According to rVV10, Nb₂MoWS₄Se₄ in Pm has a density of states N(E) averaged over approximately EF ± 0.4 eV of 0.528 states/eV per atom and a NbWS₂Se₂–NbMoS₂Se₂ mixing energy (Pm endmembers as reference) of 3.877 meV per atom. At the GGA-PBEsol level, a Co substitutional on Ti in NiAs-type titanium monoarsenide in P6₃/mmc (biaxial ε∥ = -0.8% on (0001), doping level 1/18) shows a density of states N(E) averaged over approximately EF ± 0.4 eV of 0.765 states/eV per atom, a spin polarisation near the Fermi level of -0.85 %, a total magnetization of the cell of 1.742 Bohr magnetons and a largest atomic spin magnetic moment of 0.861 Bohr magnetons. At the r2SCAN+SOC level, C3GeSi6 in Cm (remark: doubtful) shows a density of states N(E) averaged over approximately EF ± 0.4 eV of 0.162 states/eV per atom. According to r²SCAN, RuCoIrNiSi₈ in P2/m has a density of states N(E) averaged over approximately EF ± 0.4 eV of 0.309 states/eV per atom. At the DFT-LDA level, body-centered tetragonal elemental tin in I4/mmm shows a density of states N(E) averaged over approximately EF ± 0.4 eV of 0.552 states/eV per atom. According to r²SCAN, a Cd substitutional on Tl in L12 LaTl₃ (sublattice concentration 1/24) (remark: doubtful) has a density of states N(E) averaged over approximately EF ± 0.4 eV of 0.425 states/eV per atom. At the rev-vdW-DF2 level, the neutral Ru vacancy in ruthenium tribromide (RuBr₃) in P6₃/mcm (biaxial ε∥ = +1.2% on (0001), 24 atoms/cell) (remark: doubtful) shows a density of states N(E) averaged over approximately EF ± 0.4 eV of 0.862 states/eV per atom. According to optB88-vdW, a Ta substitutional on Nb in niobium disilicide (NbSi₂) in P3₁12 (sublattice concentration 1/9) has a density of states N(E) averaged over approximately EF ± 0.4 eV of 0.313 states/eV per atom. According to GGA-PBEsol, NaLiBa₆N₂ in P-6m2 has a density of states N(E) averaged over approximately EF ± 0.4 eV of 0.794 states/eV per atom. According to GGA-PBEsol, the neutral Ta vacancy in TiTaNbN₃ in Pmm2 (24-atom host supercell) has a density of states N(E) averaged over approximately EF ± 0.4 eV of 0.344 states/eV per atom. According to r²SCAN, P substituting for N (site 6 of 6) in Hf2ZrTa3N6 in P3m1 (1 in 24) has a density of states N(E) averaged over approximately EF ± 0.4 eV of 0.284 states/eV per atom. At the GGA-PBEsol level, a Pd substitutional on Pt in NaPt₃B in P6/mmm (sublattice concentration 1/18) shows a density of states N(E) averaged over approximately EF ± 0.4 eV of 0.286 states/eV per atom.